Calculated properties

- Cd4HgO5 (C2/m), (100) surface, 9.6 Å film: r2SCAN+D3(BJ) work function 5.0 eV
- Cu4Ag3 (R3), V(Cu)^{0} (site 2 of 2), 28-atom cell: r2SCAN meta-GGA mean outward shift of the defect site's first shell of neighbours -0.005 Å, largest shift of a host atom 0.158 Å
- zinc-blende mercury selenide, Sn(Se), 25% Sn: r2SCAN+D3(BJ) (remark: doubtful: the moment doesn't fit the electron count, so bands are partly filled on this k-mesh) net spin moment of the cell 1.295 μB, largest spin moment on one atom 0.248 μB
- Ni9Sn2Sb (I4/mmm), neutral Ni vacancy (site 3 of 4), 48-atom cell: r2SCAN meta-GGA density of states within about 0.4 eV of the Fermi level 0.822 states/eV per atom
- Ga3ZnSc3Ge2 (10-10) surface (P-62m), 5.9 Å film: r2SCAN meta-GGA mean distance to the nearest neighbour 2.618 Å, distance between the film's outermost nuclei 4.455 Å, shortest distance between two atoms 2.564 Å
- AlZn5Sr6 (P2/m), Ga(Al), 1 in 4: r2SCAN meta-GGA lattice constant a 5.483 Å, lattice constant b 7.856 Å, lattice constant c 8.668 Å, mean distance from the doped site to its 14 nearest neighbours 3.586 Å, change in volume per atom -0.297 %
- ZnPtSr (010) surface (Pnma), 6.7 Å film: HSE06 hybrid DFT density of states within about 0.2 eV of the Fermi level 0.310 states/eV per atom
- gallium monoxide (GaO) (Immm), (010) facet, 4.0 Å film: DFT (PBEsol) ionization potential 5.7 eV
- Co6BSn2 (111) surface (Fm-3m), 17.2 Å film: r2SCAN meta-GGA (remark: doubtful) surface energy 1.2 J/m²
- Zr3CN (R3m), Hf(Zr) (next to 3 N), 1 in 21: DFT-LDA density of states within about 0.4 eV of the Fermi level 0.558 states/eV per atom
- K2TeSe3 (001) surface (P2_1/c), 12.5 Å film: PET-OMAD-S (machine-learned potential) surface energy 0.1 J/m²
- thallium(I) oxide (Tl2O) (R-3m), sheet, 2 layers: r2SCAN+rVV10 ionization potential 4.9 eV
- Sn4Pb2Se5Te (P3m1), In(Sn) (site 2 of 4), 1 in 12: r2SCAN meta-GGA (remark: doubtful) substitution energy 0.1 eV
- NiBaGe (Pnma): HSE06 hybrid DFT calculated band gap 0.0 eV
- Hf2CSb (11-20) surface (R-3m), 5.1 Å film: HSE06 hybrid DFT (remark: doubtful: it includes the strain energy of another functional's geometry) surface energy 1.9 J/m²
- AuCs5Br4 (I4/mmm): DFT (PBEsol) (remark: without LO-TO splitting) top optical phonon 91 cm⁻¹
- Mo3V5 (110) surface (P4/mmm), 6.4 Å film: DFT (PBEsol) (remark: doubtful) density of states within about 0.2 eV of the Fermi level 1.122 states/eV per atom
- La3Sb (311) surface (Pm-3m), 8.9 Å film: HISS (remark: doubtful: it includes the strain energy of another functional's geometry) surface energy 0.8 J/m²
- SnCaS2 (100) surface (P4/nmm), 8.1 Å film: HSE06 hybrid DFT ionization potential 5.0 eV
- NiRu2Mo (100) surface (Imm2), 6.8 Å film: DFT (PBEsol) density of states within about 0.2 eV of the Fermi level 1.449 states/eV per atom
- AgTiZr (001) surface (P4/nmm), 9.3 Å film: r2SCAN+D3(BJ)-ATM density of states within about 0.2 eV of the Fermi level 1.141 states/eV per atom
- Ti2Co3Ni4Al5 (P4mm): rSCAN (remark: doubtful: it includes the strain energy of another functional's geometry) energy of formation -0.5 eV per atom
- PdIr9W2 (P4/mmm): HISS density of states within about 0.4 eV of the Fermi level 0.396 states/eV per atom
- Sc2C (P-3m1), B substituting for C, 1 in 9: r2SCAN meta-GGA substitution energy 1.5 eV
- Al8Ni (I4/mmm), Ni(Al)^{0} (next to 11 Al and 1 Ni), 27-atom cell: DFT (PBEsol) density of states within about 0.4 eV of the Fermi level 0.441 states/eV per atom
- MoLaO4 (010) surface (C2/c), 11.4 Å film: DFT (PBEsol) calculated band gap 0.0 eV
- NbCuO3 (P-1): DFT (PBEsol) energy of formation -1.9 eV per atom
- TiHf3S8 (R-3m): rVV10 volume 23 Å³ per atom
- PtSn2Se6 (C2/m), sheet, 1 layer: r2SCAN+rVV10 ionization potential 6.0 eV
- InAl4P3Sb2 (R3m), (11-20) surface, 6.2 Å film: HSE06 hybrid DFT electron affinity 4.8 eV
- tantalum pentoxide (Ta2O5) (Cmmm), V(O)^{0} (site 2 of 3), 28-atom cell, Ta-rich: MACE-MPA-0 (machine-learned potential) defect formation energy 1.4 eV
- HgCd2O3 (10-10) surface (R-3m), 3.9 Å film: r2SCAN+D4 density of states within about 0.2 eV of the Fermi level 0.331 states/eV per atom